Within TASK, Ca2TeF2 (P-3m1, No. 164) (remark: doubtful) is found to have a mh* (harmonic average over directions) of 0.638 m_e.
Within PET-MAD-S 1.6 (machine-learned potential), Ti2NbAl9 intermetallic (C2/m, No. 12) (biaxial ε∥ = +1%, (001) plane) is found to have a volume per atom of 15.9 Å^3/atom.
Within r²SCAN+rVV10, Ge2SeTe (Pmn21) (+1.2% biaxial strain in the (010) plane) is found to have a lattice constant a of 4.023 Å, a lattice parameter b of 11.32 Å, a unit-cell parameter c of 4.678 Å, a density ρ of 5.485 g/cm³, a mean distance to the closest neighbouring atom of 2.642 Å and a smallest first-neighbour distance of germanium of 2.538 Å.
Ru2IrCo3Ni2 intermetallic (Pmmm, No. 47) was studied in PBEsol+SOC, where its average DOS within approximately ±0.2 eV of the Fermi level equals 1.244 states/eV per atom, its largest atomic spin magnetic moment equals 1.537 μB and its maximum absolute site-resolved orbital moment m_orb equals 0.066 μB.
Within HSE06+D3(BJ), the titanium tin sulfide TiSn3S8 (P3m1, No. 156) (+1% [1-100] uniaxial strain) is found to have a calculated band gap of 1.39 eV.
LaCmBr3Cl3 (P-6) (-1.5% uniaxial strain along [11-20]) was studied in r²SCAN50, where its largest atomic spin magnetic moment equals 6.654 μB.
Within DFT (LDA), the yttrium germanide YGe2 (I41/amd, No. 141) (biaxially strained by +2% in the (001) plane, cell otherwise fixed) is found to have an average DOS within approximately ±0.2 eV of the Fermi level of 0.326 states/eV per atom, a strain energy of 9.679 meV/atom and an average in-plane stress (tensile positive) of 3.600 GPa.
the magnesium zinc mercury telluride Mg2ZnHgTe4 (Aem2, No. 39) was studied in PET-MAD-S 1.6 (machine-learned potential), where its B0 equals 39 GPa.